Calculated properties

r2SCAN+rVV10 gives an Ir dopant on a Co site (8-fold site) in Co3 Ga4 Mn1 (space group P4/mmm) (1 in 12) (remark: doubtful: the cells may be in different spin or electronic states, so their differences needn't come from the stated change) an energy of substitution of -0.59 eV. MACE-MPA-0 (machine-learned potential) gives Ge substituting for Si in FeSi2 (space group P4/mmm) (1 in 16) an energy of substitution of 0.59 eV. HSE06 hybrid DFT predicts that a Sn dopant on a S site (site 1 of 2) in 4H-zinc sulfide (1 in 16) (remark: doubtful: it includes the strain energy of another functional's geometry) has an energy of substitution of 4.86 eV. LAK predicts that Ag substituting for Sn in SnZrCl6 (space group R-3) (1 in 4) (remark: doubtful: it includes the strain energy of another functional's geometry) has an energy of substitution of 2.07 eV. r2SCAN meta-GGA gives a Ga dopant on a Cd site (site 2 of 4) in Cd4 Ge1 Se6 (space group Cc) (1 in 16) an energy of substitution of 1.14 eV. DFT (PBEsol) predicts that a Mo dopant on a Mn site in Al1 Mn4 W1 (space group F-43m) (1 in 16) has an energy of substitution of 0.90 eV. PET-OMat-S (machine-learned potential) gives Cd substituting for Ge in β-MoGe2 (space group I4/mmm) (1 in 18) an energy of substitution of 1.58 eV. HSE06 hybrid DFT predicts that a Fe dopant on an Al site in Ta2AlC MAX phase (space group P63/mmc) (1 in 8) has an energy of substitution of 0.96 eV.